Formula  Space group  Case  Theory  W solution enthalpy [eV]  W solution enthalpy at saturation [eV]  ΔV per W atom [Å^3]
Ti<sub>2</sub>Si  I4/mcm  W in dilute solid solution  DFT (r2SCAN)  0.40  0.50  -3.1
Nb<sub>5</sub>N<sub>6</sub>  P6<sub>3</sub>/mcm  W in dilute solid solution  DFT (r2SCAN)  0.11  0.38  -1.5
Fe3Co7  C2/m  dilute W solute  DFT (r2SCAN)  1.18  1.18  4.9
ScTi<sub>4</sub>N<sub>6</sub>  Cmcm  W in dilute solid solution  DFT (r2SCAN)  -0.95  0.45  1.1